{"compound": "tetragonal strontium titanate", "space_group": "I4/mcm", "system": "silver substitutional on titanium (AgTi), charge -1, spin 1, about C1 symmetry, nucleus: Ti with 6 O at 1.88 to 2.05 Å, 3.93 Å from the atom with the most spin, mean of 2 alike", "method": "PBEsol on HSE06 geometries", "remark": "hardly checked against measurements for such a metal; some of the distortion may be the host's own", "⁴⁷Ti Fermi contact term a_iso [MHz]": -4.13, "dipolar hyperfine constant T for ⁴⁷Ti (A∥ = a_iso + 2T) [MHz]": -1.18}
{"compound": "rutile titanium dioxide", "system": "aluminum–gallium complex (AlTi–GaTi), charge -1, spin 1/2, about C1 symmetry, nucleus: Ti with 6 O at 1.88 to 2.01 Å, 4.52 Å from the atom with the most spin", "method": "r2SCAN on HSE06 geometries", "remark": "this charge is never the stable one; in a test radical the isotropic part was over 25% off the all-electron value", "⁴⁷Ti Fermi contact term a_iso [MHz]": -0.23, "dipolar hyperfine constant T for ⁴⁷Ti (A∥ = a_iso + 2T) [MHz]": -0.18}
{"compound": "HfZrO4", "space_group": "Pc", "system": "Al on Hf's site next to Ti on Hf's site, polar orthorhombic phase, Hf and Zr in alternate (001) planes, charge 0, spin 1/2, about C1 symmetry, nucleus: Ti with 7 O at 1.84 to 2.71 Å, part of the defect, 2.71 Å from the atom with the most spin", "method": "DD-PBE0 on HSE06 geometries", "remark": "transition-metal guests' couplings missed their lab check; a lower, rearranged state exists", "⁴⁷Ti Fermi contact term a_iso [MHz]": 0.95, "dipolar hyperfine constant T for ⁴⁷Ti (A∥ = a_iso + 2T) [MHz]": -0.07}
{"compound": "polar orthorhombic hafnium oxide", "space_group": "Pca21", "system": "titanium–oxygen complex (Ti_Hf–O_i), charge +1, spin 1/2, about C1 symmetry, nucleus: Ti with 8 O at 1.91 to 2.70 Å, part of the defect, 2.16 Å from the atom with the most spin", "method": "r2SCAN on HSE06 geometries", "remark": "transition-metal guests' couplings missed their lab check; this charge is never the stable one; the electron may be partly the host's own; in a test radical the isotropic part was over 25% off the all-electron value", "⁴⁷Ti Fermi contact term a_iso [MHz]": 2.48, "dipolar hyperfine constant T for ⁴⁷Ti (A∥ = a_iso + 2T) [MHz]": 0.25}
{"compound": "hafnium silicate (HfSiO4)", "space_group": "I41/amd", "system": "titanium–vacancy complex (TiHf–VSi), charge -1, spin 1/2, about C2v symmetry, nucleus: Ti with 6 O at 1.75 to 2.37 Å, part of the defect, 3.43 Å from the atom with the most spin", "method": "hybrid DFT (HSE06)", "remark": "transition-metal guests' couplings missed their lab check", "⁴⁷Ti Fermi contact term a_iso [MHz]": 0.02, "dipolar hyperfine constant T for ⁴⁷Ti (A∥ = a_iso + 2T) [MHz]": -0.08}